{"compound": "fluorite calcium difluoride", "system": "complex formed by La incorporated on the Ca sublattice and the F self-interstitial, energetically preferred configuration in each charge state", "method": "DFT-HSE06", "remark": "not checked against measurements", "change in formation energy at a hydrostatic volume change of -1.5% (charge 0) [meV]": 114, "change in formation energy at a hydrostatic volume change of +1.5% (charge 0) [meV]": -108, "change in formation energy at -2% biaxial strain in the (001) plane in the most favourable orientation (charge 0) [meV]": 208, "change in formation energy at +2% biaxial strain in the (001) plane in the most favourable orientation (charge 0) [meV]": -237, "change in formation energy at -1% strain under uniaxial stress along [110] in the most favourable orientation (charge 0) [meV]": 29, "change in formation energy at +1% strain under uniaxial stress along [110] in the most favourable orientation (charge 0) [meV]": -29}
{"compound": "wurtzite AlN", "space_group": "P63mc", "system": "Y on Al's site next to Zn on Al's site, charge +1, spin 1, about C1 symmetry, nucleus: Al with 4 N at 1.87 to 1.91 Å, 4.61 Å from the atom with the most spin", "method": "PBEsol on HSE06 geometries", "quadrupole coupling eQVzz/h of ²⁷Al [MHz]": 4.17, "net spin on the atom (in its Voronoi cell) [electrons]": 0.000}
{"compound": "a-InGaO (In:Ga = 3:1)", "system": "O atom (bonded to 3 In and 1 Ga; 2.70 Å from the defect) at an O vacancy holding one H (charge +1; as H on metal; the missing O was bonded to 3 In and 1 Ga; nearest metals In at 2.0 Å, In at 2.4 Å, Ga at 2.5 Å, In at 2.6 Å and In at 2.8 Å)", "method": "HSE06 on r²SCAN geometries", "remark": "such values missed their lab check; a learned potential made the glass; includes a lasting rearrangement of the glass", "quadrupole coupling C_Q of ¹⁷O [MHz]": -2.96}
{"compound": "a-SiO2 terminated by OH at an areal density of 4.1 nm⁻²", "system": "band of the bend of OH bonded to Si (the lower in wavenumber of 2 such; 4 modes per cell) at the reacting site before the step O-H* + SiMe3Cl → O-SiMe3* + HCl, simulation cell of 1.5 nm²", "method": "DFT-PBEsol", "remark": "not checked against measurements; one small patch, and a learned potential made the glass", "infrared intensity (per cell, field normal to the surface) [km/mol]": 72}
{"compound": "amorphous multicomponent oxide with In, Ga and Zn cations in a mole ratio of 1:2:1", "system": "O atom (bonded to 3 Ga at 1.87 to 1.96 Å), defect-free, melt-quenched sample 7", "method": "HSE06 on r²SCAN geometries", "remark": "such values missed their lab check; a learned potential made the glass", "quadrupole coupling C_Q of ¹⁷O [MHz]": 6.14}
{"compound": "a-InZnO (In:Zn = 5:1)", "system": "O atom (bonded to 3 In and 1 Zn; 3.72 Å from the defect) at an O vacancy (charge +2; the missing O was bonded to 3 In; nearest metals In at 1.9 Å, In at 2.0 Å, In at 2.2 Å, In at 3.7 Å and In at 3.9 Å)", "method": "DFT-r2SCAN", "remark": "not checked against measurements; a learned potential made the glass; without the cell's charged background, about 0.2 eV higher per unit of positive charge; with the core hole its sign may differ", "initial-state O 1s binding-energy shift (relative to its element's mean in the defect-free film) [eV]": -0.12, "initial-state O 1s binding-energy shift (relative to the same atom without the defect) [eV]": -0.15}
{"compound": "cluster of 3 Sb atoms on adsorbate-free Ge(100) in the p(2×2) buckled-dimer reconstruction", "system": "lowest-energy isomer identified, without surface reaction", "method": "r²SCAN+rVV10", "remark": "this method missed its lab check", "binding energy per atom against free atoms (positive if bound) [eV]": 3.04}
{"compound": "α-Al2O3", "space_group": "R-3c", "system": "Ge on Al's site next to Zr on Al's site, charge +1, spin 1/2, about C3 symmetry, nucleus: Al with 6 O at 1.83 to 1.98 Å, 3.41 Å from the atom with the most spin, mean of 3 alike", "method": "r²SCAN on HSE06 geometries", "remark": "this charge is never the stable one; the isotropic part lacks core polarization", "isotropic ²⁷Al hyperfine coupling a [MHz]": 4.23, "axial ²⁷Al hyperfine coupling b (A∥ = a + 2b) [MHz]": 0.60}